{"compound": "K3Ti4(CN2)8", "space_group": "P-3m1", "method": "r²SCAN", "calculated band gap [eV]": 0.00}
{"compound": "cubic FeGe", "method": "r²SCAN", "mass density [g/cm^3]": 8.10, "signed distance to the hull of all other phases (positive above) [meV per atom]": 164, "atomisation energy per atom [eV/atom]": 4.16, "DOS at the Fermi level [per eV per atom]": 0.30}
{"compound": "AlTi2N3", "space_group": "P63/mmc", "method": "r²SCAN", "E_f [eV/atom]": -1.63}
{"compound": "Zr(HPO4)F2", "space_group": "P-1", "method": "diffusion Monte Carlo on cohesion (with LDA's fixed nodes)", "E_coh (DMC) [eV/atom]": 5.55}
{"compound": "Ni3Pd4Cu", "space_group": "P4mm", "method": "r²SCAN", "modulus of rigidity [GPa]": 65, "Young's modulus [GPa]": 175}
{"compound": "Y2MgO4", "space_group": "P21/m", "method": "r²SCAN", "mass density [g/cm^3]": 5.04, "signed distance to the hull of all other phases (positive above) [meV per atom]": 152, "atomisation energy per atom [eV/atom]": 6.51}
{"compound": "RhOCl", "space_group": "P63mc", "method": "HSE06", "calculated band gap [eV]": 2.15}
{"compound": "CuMgO2", "space_group": "P4/mmm", "method": "r2SCAN+U", "largest site-resolved magnetic moment [μB]": 0.56, "saturation magnetization [T]": 0.00, "energy change from FM to the most stable non-FM ordering [meV per magnetic atom]": -165}
{"compound": "FeCoNi2Al2", "space_group": "P-3m1", "method": "r²SCAN", "E_f [eV/atom]": -0.44}
{"compound": "Ge5Se4S", "space_group": "Cc", "method": "r2SCAN+rVV10", "mass density [g/cm^3]": 5.07, "signed distance to the hull of all other phases (positive above) [meV per atom]": 7, "atomisation energy per atom [eV/atom]": 3.67}
{"compound": "CaBiO(PO4)", "space_group": "P21/c", "method": "r2SCAN+rVV10", "mean discharge potential against lithium with a lower cut-off of 1.5 V [V]": 2.31, "specific capacity for lithium down to 1.5 V [mAh/g]": 223, "volume change on Li uptake down to 1.5 V [%]": 19, "proportion of total capacity available from complete Bi reduction [%]": 100}
{"compound": "Y3CuAs2O2", "space_group": "P63mc", "method": "r2SCAN+rVV10", "calculated band gap [eV]": 0.05}
{"compound": "BiAsS3", "space_group": "P21/c", "method": "r2SCAN+rVV10", "atomisation energy per atom [eV/atom]": 3.27}
{"compound": "Sr6TiRu3TaO18", "space_group": "R3", "method": "r²SCAN", "net magnetization [μ_B/atom]": 0.00}
{"compound": "WO3(N2O4)", "space_group": "P21", "method": "r2SCAN+rVV10", "volume per atom [Å³ per atom]": 13.1}
{"compound": "Co4Pd", "space_group": "I4/m", "method": "r2SCAN+rVV10", "net magnetization [μ_B/atom]": 1.57}
{"compound": "Ca3Mo2O7", "space_group": "Cc", "method": "r2SCAN+U", "modulus of rigidity [GPa]": 68, "Young's modulus [GPa]": 177}
{"compound": "Mn3B", "space_group": "Cmcm", "system": "double counting: fixed, bands: r2scan, kelvin: 600", "method": "r2SCAN+DMFT at 600 K with a fixed double counting, paramagnetic", "DMFT spectral gap in the paramagnetic state [eV]": 0.0, "long-time local moment from DMFT [μB]": 1.78, "maximum DMFT instantaneous local moment √⟨m_z²⟩ [μB]": 2.60}
{"compound": "Ni3Pd5Ag", "space_group": "Cmmm", "method": "r²SCAN", "mass density [g/cm^3]": 10.91, "signed distance to the hull of all other phases (positive above) [meV per atom]": 26, "atomisation energy per atom [eV/atom]": 4.15, "DOS at the Fermi level [per eV per atom]": 0.75}
{"compound": "Ca2TiVN4", "space_group": "P21/m", "method": "r²SCAN", "modulus of rigidity [GPa]": 64, "Young's modulus [GPa]": 166}
{"compound": "Sr2AuSb", "space_group": "Fm-3m", "method": "r2SCAN+rVV10", "bulk modulus [GPa]": 43}
{"compound": "NbSbSe4", "space_group": "P2/c", "method": "r2SCAN+rVV10", "calculated minimum direct band gap [eV]": 0.65}
{"compound": "Sm2CrNiSi4(011) surface", "space_group": "Pmmn", "method": "r²SCAN", "work function [eV]": 3.36}
{"compound": "MnRu3", "space_group": "Pm-3m", "method": "r²SCAN", "net magnetization [μ_B/atom]": 0.18}
{"compound": "BaB3C2N", "space_group": "Pmma", "system": "(010) surface", "method": "r²SCAN", "surface formation energy [J/m^2]": 0.70}
{"compound": "Ru2Pd3Sb5", "space_group": "P212121", "system": "no spin", "method": "r2SCAN+rVV10", "volume per atom [Å³ per atom]": 19.4}
{"compound": "Ge2NbO6", "space_group": "C2/c", "method": "r²SCAN", "net magnetization [μ_B/atom]": 0.00}
{"compound": "LiSrP", "space_group": "P-6m2", "method": "r²SCAN", "bulk modulus [GPa]": 45}
{"compound": "CuInBr4", "space_group": "P-3", "method": "r2SCAN+rVV10", "calculated minimum direct band gap [eV]": 1.23}
{"compound": "ZrSi2S6", "space_group": "P2/m", "method": "r2SCAN+D4", "calculated band gap [eV]": 1.30}
{"compound": "Li2Sc3AsS4", "space_group": "R-3m", "method": "HSE06", "calculated band gap [eV]": 0.00}
{"compound": "ordered NiGe0.5Si0.5", "space_group": "P21/m", "method": "r²SCAN", "volume per atom [Å³ per atom]": 12.6}